First-principles data

crystal	case	method	remark	Arrhenius activation energy of the reaction from the adsorbed state (250 °C) [eV]	log10 of the prefactor of the reaction from the adsorbed state in s⁻¹ (250 °C)	log10 of the rate constant of the reaction from the adsorbed state in s⁻¹ (250 °C)	log10 of the reverse rate constant in s⁻¹ (250 °C)	log10 of the reaction probability per collision (250 °C)
bare Cu(111)	reaction HfCp(NMe2)3 → C11H22HfN3* + H* (by C-H scission; HfCp(NMe2)3 = (cyclopentadienyl)tris(dimethylamido)hafnium) at a full inhibitor layer of pivalic acid (bound by tBuCOOH → C5H9O2* + ½ H2; 3.4 per nm²), less one molecule per cell,, 1.48 nm² cell, gas at 10 Pa	transition-state theory on r²SCAN+rVV10	not checked against measurements; an unconfirmed saddle; the inhibitors move aside, over an unknown barrier; with estimated vibrations	1.29	12.7	0.3	3.3	-7.1